DFT results

Rh(111) (clean surface), ordered monolayer of the thiol C11H22S (R-SH → RS* + ½ H2, R = undec-10-enyl), coverage 5.36 molecules nm⁻², 1 per surface cell
functional: rev-vdW-DF2
remark: this kind of calculation missed its lab check
monolayer thickness (from the uncoated surface's top atom to the molecules', not counting H): 15.6 Å

Ru(0001) (clean surface), ordered monolayer of the carboxylic acid C19H38O2 (R-COOH → RCOO* + ½ H2, R = octadecyl), coverage 4.54 molecules nm⁻², 2 per surface cell
functional: rev-vdW-DF2
remark: this kind of calculation missed its lab check
monolayer thickness (from the uncoated surface's top atom to the molecules', not counting H): 20.9 Å

pristine RuAl(110), ordered monolayer of the alkyne C14H26 (R-C≡CH → RCC* + ½ H2, R = dodecyl), coverage 3.99 molecules nm⁻², 1 per surface cell
functional: rev-vdW-DF2
remark: this kind of calculation missed its lab check; r2SCAN+rVV10's magnetism here may be an artefact
monolayer thickness (from the uncoated surface's top atom to the molecules', not counting H): 12.7 Å

bare Al(111), ordered monolayer of the carboxylic acid C9H18O2 (R-COOH → RCOO* + ½ H2, R = octyl), 4.84 molecules per nm², 1 per cell
functional: rev-vdW-DF2
remark: this kind of calculation missed its lab check
monolayer thickness (from the uncoated surface's top atom to the molecules', not counting H): 11.1 Å